First-principles data

With DFT (PBEsol), we obtain for Ni8Pt2Co (space group C2/m) (-1% biaxial strain in the (010) plane) a maximum distance from Co to its first-shell neighbors of 2.504 Å and a strain along the (010) plane normal of 1.211 %. Calculations on Co3Fe3Mn (space group Fmm2) with r2SCAN meta-GGA yield a maximum distance from Co to its first-shell neighbors of 2.494 Å. With DFT (PBEsol), we obtain for Co2Rh3V3 (space group Immm) (at 12 GPa) a maximum distance from Co to its first-shell neighbors of 2.539 Å and a dilatation ΔV/V of -4.146 %. With DFT (PBEsol), we obtain for Ni2PtCo3 (space group P2/m) (+2.25% uniaxial strain along [010]) a maximum distance from Co to its first-shell neighbors of 2.601 Å and a mean ε_trans of -0.598 %. Calculations on CuAg4Co3 (space group P2/m) (+1.5% biaxial strain in the (001) plane) with DFT (PBEsol) yield a maximum distance from Co to its first-shell neighbors of 2.862 Å and a strain along the (001) plane normal of -1.208 %. Calculations on C14H12CoN2O10 (space group P-1) with r2SCAN+rVV10 yield a maximum distance from Co to its first-shell neighbors of 2.101 Å. Calculations on NbCoGe (space group Pnma) (+1.5% uniaxial strain along [001]) with r2SCAN meta-GGA yield a maximum distance from Co to its first-shell neighbors of 2.991 Å and a mean ε_trans of -0.471 %. Calculations on Ni6Co2FeMn3 (space group Pmm2) (-2% biaxial strain in the (001) plane) with DFT (PBEsol) yield a maximum distance from Co to its first-shell neighbors of 2.501 Å and a strain along the (001) plane normal of 1.182 %. With DFT (PBEsol), we obtain for RuCo2Ni (space group Cm) (+3% biaxial strain in the (010) plane) a maximum distance from Co to its first-shell neighbors of 2.601 Å and a strain along the (010) plane normal of -1.635 %. With DFT (PBEsol), we obtain for FeCo3 (space group Pmmn) (at 7.5 GPa) a maximum distance from Co to its first-shell neighbors of 2.455 Å and a dilatation ΔV/V of -3.312 %. With r2SCAN meta-GGA, we obtain for Ni3Pt2CoFe2 (space group Pmmm) (at 8 GPa) a maximum distance from Co to its first-shell neighbors of 2.575 Å and a dilatation ΔV/V of -3.347 %. Calculations on Ta2Ir5Co (space group Amm2) (-0.5% biaxial strain in the (001) plane) with r2SCAN meta-GGA yield a maximum distance from Co to its first-shell neighbors of 2.810 Å and a strain along the (001) plane normal of 0.338 %.